| formula | space group | functional | mean electron effective mass [m_e] |
|---|---|---|---|
| rhombohedral Pb$_2$HfSnO$_6$ | R3 | LAK | 0.85 |